Within ωB97X-D3(BJ), the reaction MoOCl₃(g) + SiHCl₃(g) → MoO(SiCl₃)Cl₂(g) + HCl(g) is found to have a length of the reacting Mo–Cl bond in the first reactant of 2.24 Å, a Mayer bond index for the Mo-Cl bond that reacts in the first reactant of 1.09, a Hirshfeld stockholder charge of the first reactant's molybdenum atom of 0.76 e, a R_H–Si (reacting bond in reactant 2) of 1.47 Å and a Mayer bond index for the H-Si bond that reacts in the second reactant of 0.94. a short-circuited Al(111)/wurtzite Al₀.₆₇Sc₀.₃₃N(0001)/Al(111) capacitor (8 cation planes thick, ordered alloy with zigzag chains of the rarer cation, fcc Al strained to fit the film, abrupt single-domain model, with 1/3 O added for each outermost cation at its top interface, polarized away from the top interface, planes counted from the interface that the polarization points away from) was studied in r²SCAN+rVV10 (remark: not checked against measurements; an electrode reconstructed), where its average Bader charge of the cations in cation plane 7 equals 2.23 e and its average Bader charge of the cations in cation plane 8 equals 2.07 e. An O atom (bonded to 1 In and 2 Ga; 3.82 Å from the defect) at an O vacancy holding one H (charge -1; as H on metal; the missing O was bonded to 2 In and 1 Zn; nearest metals Zn at 1.8 Å, In at 2.3 Å, In at 2.3 Å, Ga at 3.2 Å and Ga at 3.7 Å) in low-density amorphous structure of InGaZnO₄ at 4.75 grams per cubic centimetre was studied in DFT (r2SCAN) (remark: not checked against measurements; a learned potential made the glass; metals trap two of the electrons, and in HSE06 such forms are almost never as stable as charge +1; without the cell's charged background, about 0.2 eV higher per unit of positive charge; with the core hole its sign may differ), where its initial-state O 1s core-level binding energy shift relative to the O average in the defect-free film equals 0.49 eV and its ΔEB(O 1s, initial state) with respect to the same site in the defect-free cell equals -0.07 eV. Within harmonic transition-state theory on r²SCAN+rVV10//rev-vdW-DF2, the reaction C2H4* → CH2CH* + H* on Ni(111) (remark: the same calculation in rev-vdW-DF2 missed its lab check on barriers) is found to have a log10 k_fwd (s⁻¹) at 200 °C of 7.7, a log10 k_fwd (s⁻¹) at 300 °C of 8.7, a log10 k_fwd (s⁻¹) at 400 °C of 9.3, a log10 of the reverse rate constant in s⁻¹ at 300 °C, per site at unit coverages of 8.4 and a log10 γ at 300 °C, γ = reaction probability per gas-surface collision of 0.0. thermally driven ALD of Rh on Rh(111) with (1,5-cyclooctadiene)(2,4-pentanedionato)rhodium followed by N₂H₄ (doses: 10 Pa for 2 s then 100 Pa for 10 s, with 5 s purges, acac: acetylacetonate, cod: 1,5-cyclooctadiene) was studied in a mean-field microkinetic model on optB88-vdW//rev-vdW-DF2 (worse than guessing on published processes) (remark: this model missed its lab check; the model has no sink for the precursor's carbon, so any that stays limits growth; near this end, the cycles swing, perhaps falsely, and their mean is taken), where its bottom of the ALD process temperature window, scan of 50–400 °C equals 350 °C. A N substitutional on O in bixbyite In₂O₃ in Ia3̄ (charge -1, atom: In with 1 N at 2.14 Å and 5 O at 2.16 to 2.30 Å, 2.1 Å from the defect) was studied in HSE06 ΔSCF on r²SCAN geometries (remark: such values missed their lab check, which had only other elements), where its ΔEB(In 3d) relative to the same site in the perfect lattice equals -0.74 eV and its In 3d BE shift referenced to the mean over In sites in the pristine host equals -0.73 eV. Within rev-vdW-DF2, Ca/1H-TaS₂ monolayer with one upper-face S monovacancy (one Ca atom, no substrate) (at the saddle point for penetration through the sheet) is found to have a z coordinate relative to the sheet's mid-plane of 0.33 Å, a Bader charge of Ca of 1.35 e, a Hirshfeld-partitioned spin magnetization on Ca of 0.00 Bohr magnetons, a total magnetization of 0 Bohr magnetons, a distance of closest approach between Ca and S atoms of 2.51 Å and a distance of closest approach between Ca and Ta atoms of 3.24 Å. A Ru atom (bonded to 7 C, and to 4 Mo of the surface) of intact adsorbed (2,4-dimethylpentadienyl)(ethylcyclopentadienyl)ruthenium on bare (110)-oriented molybdenum surface (adsorbed at a surface density of 0.89 × 10¹⁴ per cm²) was studied in r²SCAN on r²SCAN+rVV10 geometries (remark: partly dissociated, with a bond stretched by over 18%), where its Bader effective charge of ruthenium in the ground state equals 0.18 e, its Bader charge on core-ionised Ru, counting the hole's positive charge equals -0.12 e and its Bader electrons gained by the adsorbate upon core-hole creation (overestimates the charge transfer) equals 1.00.